Computed values

## Ta3NiS6 (P6322, hexagonal), neutral Ni antisite on the S site, 40-atom cell
GGA-PBEsol results
DOS near EF (about ±0.4 eV): 0.532 states/eV per atom
spin polarization near EF: 0.30 %
total spin magnetic moment of the cell: 3.071 μ_B
largest atomic spin magnetic moment: 0.717 μ_B

## Fe3Al2Si3 (P-1, triclinic), Zn atom occupying an Al lattice site (15-fold site), 1 in 8
PET-OMat-S (machine-learned potential) results
substitutional energy: 0.73 eV

## ordered WS1.5Te0.5 (P2/m, monoclinic), two-dimensional (2D) nanosheet, 3 layers
r2SCAN+D3(BJ) results
energy of cleavage: 0.49 J/m^2

## ScHf4N5 (R-3m)
r2SCAN+D3(BJ)-ATM+SOC results
DOS near EF (about ±0.4 eV): 0.258 states/eV per atom

## BaLa2RuO6 (R-3, rhombohedral), Eu atom occupying a La lattice site, 1 in 8
GGA-PBEsol results
calculated HOMO-LUMO gap: 0.000 eV

## LaYZnAl (F-43m, cubic)
MVS results
DOS near EF (about ±0.4 eV): 0.582 states/eV per atom

## Sr2MgSn (Fm-3m, cubic), (1 1 0) facet, 11.3 Å film
TM results
E_vac − EF: 2.90 eV

## Ca2TiRh4As3 (P-4m2, tetragonal)
BEEF-vdW results
DOS near EF (about ±0.4 eV): 0.615 states/eV per atom

## In9Ga3SbSe11 (Cm, monoclinic), close pair
DFT-LDA results
calculated largest gap near EF: 0.275 eV
calculated HOMO-LUMO gap: 0.275 eV

## MnNi4 (C2/m)
GGA-PBEsol results
DOS near EF (about ±0.4 eV): 1.655 states/eV per atom
spin polarization near EF: -23.55 %
largest atomic spin magnetic moment: 0.484 μ_B
experimental value: Ni0.8Mn0.2 (alloy): ordered moment = 0.98 μB (for Mn, 96 K, in 20 kOe field, neutron diffuse scattering)

## Sb2Se2Te (R-3m, rhombohedral), Lu atom occupying a Sb lattice site, 1 in 14
rVV10 results
substitutional energy: -3.22 eV

## TiNb3CN3 (Pm-3m, cubic)
SCAN+rVV10 results
DOS near EF (about ±0.4 eV): 0.449 states/eV per atom

## BaRuPF (P4/nmm, tetragonal), (1 0 1) facet, 11.2 Å film
r2SCAN meta-GGA results
mean nearest-neighbour distance: 2.437 angstrom
vertical distance between the film's topmost and bottommost nuclei: 9.916 angstrom
minimum atomic pair distance r_min: 2.261 angstrom

## β-Al2TiO5 (Cmcm, orthorhombic), Se atom occupying an Al lattice site, 1 in 12
GGA-PBEsol results
total spin magnetic moment of the cell: 1 μ_B
largest atomic spin magnetic moment: 0.262 μ_B

## 6R-TaSe2, As atom occupying a Se lattice site (site 1 of 4), 1 in 16
rev-vdW-DF2 results
remark: doubtful: the cells may differ in a second way, such as a distortion that only some of them made, so their differences needn't come from the stated change
DOS near EF (about ±0.4 eV): 0.525 states/eV per atom

## Ag3TaSe2Te2 (Cmm2), neutral Ta vacancy, 32-atom cell
r2SCAN meta-GGA results
average outward displacement of the defect's nearest neighbors: 0.018 angstrom
largest displacement of a host atom: 0.240 angstrom

## BaPtZn3 (Cmc21, orthorhombic), (0 1 0) facet, 6.0 Å film
r2SCAN+SOC results
E_vac − EF: 2.71 eV

## Li2Ag2TiS4 (I-42m, tetragonal), Sb atom occupying a Ti lattice site, 1 in 4
GGA-PBEsol results
substitutional energy: 5.58 eV

## BaAg4As2 (P42/mnm, tetragonal), (0 0 1) facet, 10.7 Å film
GGA-PBEsol results
E_vac − EF: 3.88 eV

## Pt2AgTe3 (P-3m1)
DFT-LDA results
DOS near EF (about ±0.4 eV): 0.337 states/eV per atom

## HfAgZn, (10-10) thin film, about 13 Å thick (on the ordered crystal's own axes), with Cu for the outermost Ag
optB88-vdW results
DOS near EF (about ±0.2 eV): 0.795 states/eV per atom

## Nb8FeS9 (R3m, rhombohedral), far pair
r2SCAN+rVV10 results
remark: doubtful: the cells may be in different spin or electronic states, so their differences needn't come from the stated change
defect–defect interaction energy (negative if attractive): -0.774 eV

## Ba2Ca2SbBiS (I4mm, tetragonal)
SevenNet-0 (machine-learned potential) results
formation energy: -1.35 eV atom⁻¹

## LaPt2Zn2 (P2/m, monoclinic)
mBEEF results
DOS near EF (about ±0.4 eV): 0.453 states/eV per atom